| crystal | symmetry | system | method | remark | isotropic part of the ¹¹⁵In hyperfine interaction [MHz] | ¹¹⁵In anisotropic HF coupling A_aniso (A∥ = A_iso + 2A_aniso) [MHz] |
|---|---|---|---|---|---|---|
| cubic In2O3 | - | Si_In–N_O complex, charge +3, spin 1/2, on the In site with 6 O at a mean 2.19 Å, about C1 symmetry, nucleus: In with 6 O at 2.12 to 2.31 Å, 3.21 Å from the atom with the most spin | r2SCAN on HSE06 geometries | the isotropic part lacks core polarization | 89.5 | 6.64 |
| InGaZnO4 | P2/m | F_i–F_O complex, Ga and Zn ordered in rows, charge +2, spin 1, on the O site with 2 Ga and 2 Zn at a mean 1.99 Å, about C1 symmetry, nucleus: In with 6 O at 2.15 to 2.24 Å, 3.08 Å from the atom with the most spin | r2SCAN on HSE06 geometries | the defect's images may have set the spin's place; the isotropic part lacks core polarization | -8.62 | -0.21 |